Calculated properties

compound & space group & system & functional & remark & result \\
\hline
Mg$_3$BN$_3$ & #123 & - & DFT-r2SCAN & doubtful & reciprocal of the direction-averaged inverse hole effective mass 0.835 m₀ \\
Cs$_2$KCo$_3$Se$_6$ & #12 & +1.2% biaxial strain parallel to (100) & MACE-MPA-0 (machine-learned potential) & - & lowest zone-center optical phonon frequency (negative if imaginary) 40.19 cm-1 \\
Al$_2$PSbO$_8$ & #65 & - & DFT-HSE06 & - & calculated VBM–CBM gap 4.2 eV \\
Zr$_5$Nb$_3$ & #123 & - & PET-OMAD-S (machine-learned potential) & - & lowest zone-center optical phonon frequency (negative if imaginary) 34.94 cm-1 \\
GeH & R-3m & - & DFT-r2SCAN & - & calculated smallest direct gap 1.287 eV \\
Ba$_2$Zn$_3$Sn & #25 & - & DFT-PBEsol & - & lowest zone-center optical phonon frequency (negative if imaginary) 53.23 cm-1; e-ph coupling constant 0.485; electron mean free path at 300 K 4.359 nm \\
ordered Cd$_{0.75}$Zn$_{0.25}$S$_{0.75}$Te$_{0.25}$ & #6 & - & DFT-r2SCAN & - & electron effective mass m* 0.15 m₀ \\
V$_4$AlMo$_3$ & #69 & - & DFT-HSE06 & - & bulk modulus 227 GPa \\
Ba2CuNiO4 & C2/m & -3% biaxial strain in the (001) plane, other dimensions held & DFT-HSE06 & without LO-TO splitting & highest Γ-point phonon frequency 603 cm-1 \\
SrPdAu4 & Amm2 & - & DFT-r2SCAN & - & calculated VBM–CBM gap 0.0 eV \\
Ti$_3$Ir$_2$CuGaAl$_2$ & #38 & - & DFT-HSE06 & - & DOS near E$_F$ (about ±0.2 eV) 0.255 states/eV per atom \\
CuInTe2 & R3m & - & rev-vdW-DF2 & - & DOS near E$_F$ (about ±0.2 eV) 0.176 states/eV per atom; Fermi velocity averaged over the Fermi surface 3.917 10⁵ m/s \\
ZrAu$_4$Zn$_3$ & #123 & - & N12 & - & DOS near E$_F$ (about ±0.2 eV) 0.495 states/eV per atom \\
Tl3TaSe4 & I-43m & on the lattice of Tl3TaS4 & DFT-PBEsol & - & lowest zone-center optical phonon frequency (negative if imaginary) 22.63 cm-1 \\
B$_2$AsP & #115 & - & DFT-HSE06 & doubtful: it includes the strain energy of another functional's geometry & mixing energy relative to BP and BAs in the F-43m structure 16.12 meV atom⁻¹ \\
RbPbIrH$_6$ & #216 & - & DFT-HSE06 & - & lowest zone-center optical phonon frequency (negative if imaginary) 27.42 cm-1 \\